## Ca4SiS2 in Cmcm
r2SCAN results
bulk modulus: 46 GPa

## CaZnS2 in Pna21
r2SCAN results
bulk modulus: 53 GPa

## iron diboride in Pmma
r2SCAN results
bulk modulus: 224 GPa

## Ti2NbTc3 in Cmmm
r2SCAN results
bulk modulus: 227 GPa

## Ba2CdMnO4 in P3_121
r²SCAN+U results
bulk modulus: 76 GPa

## indium mononitride in P4_2/mnm
r2SCAN results
bulk modulus: 130 GPa
experiment: InN (wurtzite, P63mc): bulk modulus 125.5 GPa (X-ray diffraction)

## NaReO3 in P21/m
r2SCAN results
bulk modulus: 114 GPa

## Pt4Ag6F in P2/m
PBEsol results
bulk modulus: 137 GPa

## Ti8Ru13Ge7 in R3m
r2SCAN results
bulk modulus: 236 GPa

## CaTi4Mo4Sn3B12 in P-3m1
PBEsol results
bulk modulus: 131 GPa

## Sc2CO in R-3m
r2SCAN results
bulk modulus: 173 GPa

## BeGe20Si10N40 in Pm
r2SCAN results
bulk modulus: 212 GPa

## Mg2Si2As3P in C2
r2SCAN results
bulk modulus: 69 GPa

## Li8Ti18N27 in P-31m
r2SCAN results
bulk modulus: 159 GPa

## Mo4CdPbB4 in I-42m
r2SCAN results
bulk modulus: 161 GPa

## La2Zr2O5S2 in I4/mmm
r2SCAN results
bulk modulus: 128 GPa

## Ba4PdSe3 in P-6m2
r²SCAN+rVV10 results
bulk modulus: 38 GPa

## CsRhPd3Te2 in Amm2
r2SCAN results
bulk modulus: 42 GPa

## Ba4Ta2S9 in P321
r2SCAN results
bulk modulus: 41 GPa

## Ag8MnGa7O8SeS7 in P1
r2SCAN results
bulk modulus: 37 GPa

## LiScC in F-43m
r2SCAN results
bulk modulus: 111 GPa

## Li7Zr16N24 in Pmmm
r2SCAN results
bulk modulus: 187 GPa

## LiSr3AlAs2Se2 in P2/m
r²SCAN+rVV10 results
bulk modulus: 49 GPa

## NaTaO2 in P6_3/mmc
r2SCAN results
bulk modulus: 172 GPa